Computed values

According to TASK on r²SCAN+rVV10 geometries, a shorted capacitor of wurtzite Al0.67Sc0.33N (0001) on Ti-ended TiN(111) and under Al(111) (8 cation planes thick, ordered alloy with zigzag chains of the rarer cation, rock-salt TiN and fcc Al strained to fit the film, abrupt single-domain model, at the bottom electrode) (remark: the same calculation in r2SCAN+rVV10 missed its lab check; the bottom electrode is strained by up to 5.6%; an electrode reconstructed; includes any change in the interface's bonding) has a Φn(P away from electrode) − Φn(P toward electrode) of -1.31 eV.
At the r²SCAN+rVV10 level, a wurtzite Al0.67Sc0.33N(0001) capacitor with short-circuited Au(111) electrodes (8 cation planes thick, ordered alloy with zigzag chains of the rarer cation, fcc Au strained to fit the film, abrupt single-domain model) (remark: this method missed its lab check; an electrode reconstructed; includes any change in the interface's bonding) shows a Φn(P away from electrode) − Φn(P toward electrode) of 0.72 eV, a change in electron Schottky barrier height on polarization reversal, scaled to a thick film (P away from minus toward the electrode) of 0.78 eV and an effective electrode screening length (λ_eff) of 0.032 Å.
At the RPBE on r²SCAN+rVV10 geometries level, the Al(001)/P4mm-BaTiO3(001)/Al(001) junction in short circuit (17 cation planes thick, ending in BaO, fcc Al strained to fit the film, abrupt single-domain model) (remark: the same calculation in r2SCAN+rVV10 missed its lab check; an electrode reconstructed; sensitive to spin; carriers spilled into the film in r2SCAN+rVV10, so barriers and fields reflect a pinned band edge, not the interface; rough, as the potential in the film isn't linear; includes any change in the interface's bonding) shows a Φn(P away from electrode) − Φn(P toward electrode) of 0.02 eV.
At the LDA on r²SCAN+rVV10 geometries level, a wurtzite AlN(0001) capacitor with short-circuited Pd(110) electrodes (8 cation planes thick, fcc Pd strained to fit the film, abrupt single-domain model) (remark: the same calculation in r2SCAN+rVV10 missed its lab check; includes any change in the interface's bonding) shows a Φn(P away from electrode) − Φn(P toward electrode) of 0.83 eV.
At the RPBE on r²SCAN+rVV10 geometries level, a shorted capacitor of tetragonal (P4mm) PbTiO3 (001) between Ru-ended RuAl(001) electrodes (17 cation planes thick, ending in PbO, CsCl-type RuAl strained to fit the film, abrupt single-domain model) (remark: the same calculation in r2SCAN+rVV10 missed its lab check; the electrode is strained by up to 8.0%; includes any change in the interface's bonding) shows a Φn(P away from electrode) − Φn(P toward electrode) of -0.12 eV.
According to PBEsol on r²SCAN+rVV10 geometries, a shorted capacitor of polar (Pca21) Hf0.5Zr0.5O2 (001) between W(110) electrodes (8 cation planes thick, ordered alloy, bcc W strained to fit the film, abrupt single-domain model, polarization counted from cubic fluorite, with W in place of all the outermost cations and 1 O added for each outermost cation at its top interface, at the bottom electrode) (remark: the same calculation in r2SCAN+rVV10 missed its lab check; includes any change in the interface's bonding) has a Φn(P away from electrode) − Φn(P toward electrode) of -0.40 eV.
At the spin-polarized r²SCAN+rVV10 on geometries relaxed without spin level, a wurtzite Al0.67Sc0.33N(0001) capacitor with short-circuited Pt(111) electrodes (8 cation planes thick, ordered alloy with zigzag chains of the rarer cation, fcc Pt strained to fit the film, abrupt single-domain model, with 1/3 H added for each outermost cation at its top interface, at the bottom electrode) (remark: the same calculation in r2SCAN+rVV10 missed its lab check; includes any change in the interface's bonding) shows a Φn(P away from electrode) − Φn(P toward electrode) of -0.29 eV.
According to TASK on r²SCAN+rVV10 geometries, a wurtzite Al0.67Sc0.33N(0001) capacitor with short-circuited Al(111) electrodes (8 cation planes thick, ordered alloy with zigzag chains of the rarer cation, fcc Al strained to fit the film, abrupt single-domain model, with 2/3 N added for each outermost cation at its top interface, at the bottom electrode) (remark: the same calculation in r2SCAN+rVV10 missed its lab check; an electrode reconstructed; includes any change in the interface's bonding) has a Φn(P away from electrode) − Φn(P toward electrode) of -0.20 eV.
At the PBEsol on r²SCAN+rVV10 geometries level, a shorted capacitor of polar (Pca21) ZrO2 (001) between V(110) electrodes (8 cation planes thick, bcc V strained to fit the film, abrupt single-domain model, polarization counted from cubic fluorite) (remark: the same calculation in r2SCAN+rVV10 missed its lab check; a band edge is near the Fermi level in r2SCAN+rVV10, so carriers may spill into the film; includes any change in the interface's bonding) shows a Φn(P away from electrode) − Φn(P toward electrode) of 0.50 eV.
At the PBEsol with a finer k-mesh on r²SCAN+rVV10 geometries level, the Ru/o-Hf0.5Zr0.5O2/Ru stack in short circuit ((111)-oriented Pca2_1 film, (0001)-oriented metal) (6 cation planes thick, ordered alloy, hcp Ru strained to fit the film, abrupt single-domain model, polarization counted from cubic fluorite, with 1/2 F added for each outermost cation at its top interface, at the top electrode) (remark: the same calculation in r2SCAN+rVV10 missed its lab check; includes any change in the interface's bonding) shows a Φn(P away from electrode) − Φn(P toward electrode) of -0.30 eV.
At the PBEsol with a finer k-mesh on r²SCAN+rVV10 geometries level, (001)-oriented polar orthorhombic HfO2 (space group Pca2_1) between short-circuited tantalum-terminated TaN(111) electrodes (8 cation planes thick, rock-salt TaN strained to fit the film, abrupt single-domain model, polarization counted from cubic fluorite) (remark: the same calculation in r2SCAN+rVV10 missed its lab check; an electrode reconstructed; includes any change in the interface's bonding) shows a Φn(P away from electrode) − Φn(P toward electrode) of -0.62 eV.
At the LDA on r²SCAN+rVV10 geometries level, a slab of hexagonal wurtzite Al0.67Sc0.33N(0001) in contact on both sides with the (0001) surface of short-circuited ruthenium electrodes (8 cation planes thick, ordered alloy with zigzag chains of the rarer cation, hcp Ru strained to fit the film, abrupt single-domain model) (remark: the same calculation in r2SCAN+rVV10 missed its lab check; includes any change in the interface's bonding) shows a Φn(P away from electrode) − Φn(P toward electrode) of -0.29 eV.